Simulation summary

Calculations on a substitutional Mg impurity at the Si site in 4H-SiC (lowest-energy structure taken separately for each charge) with DFT-r2SCAN (remark: not checked against measurements) yield a trap level E_t − E_v (-/0) of 0.53 eV, a pressure coefficient of ε(0/-1) − E_V of 1 meV/GPa and a linear pressure coefficient of E_CBM − ε(0/-1) of 1 meV/GPa.

With DFT-r2SCAN, we obtain for a substitutional N impurity at the O site in monoclinic Ga2O3 (3-fold Ga-coordinated O site, mean distance 1.91 Å, total magnetic moment 0 μB for q = +3 and 1 μB for q = +2, metastable configuration for q = +3) (remark: one charge is never the lowest (negative U); a lower electronic state was found; one charge would lose its carrier to a band; this method missed its lab check) a trap level E_t − E_v (2+/3+) of -0.25 eV and a trap depth E_c − E_t (2+/3+) of 3.27 eV.

Calculations on a substitutional nitrogen impurity (N_O) in an amorphous oxide of Ga and Zn in the atomic ratio 2:1 (at the position of a host O atom formerly bound to Ga (1.84 Å), Ga (1.86 Å) and Ga (1.87 Å)) with DFT-r2SCAN (remark: a learned potential made the glass; not checked against measurements, and a related check on crystals missed; one site in one model) yield a trap level E_t − E_v (-/+) of 0.75 eV.

Calculations on W_Se in free-standing monolayer 2H-WSe2 under 2% biaxial tensile strain with r2SCAN+rVV10 (remark: such values missed their lab check) yield a trap level E_t − E_v (+/2+) of -0.50 eV, a trap depth E_c − E_t (+/2+) of 1.96 eV, a (+2/+1) transition level referenced to vacuum of -5.94 eV, a trap level E_t − E_v (0/+) of 0.42 eV, a trap depth E_c − E_t (0/+) of 1.04 eV and a (+1/0) transition level referenced to vacuum of -5.02 eV.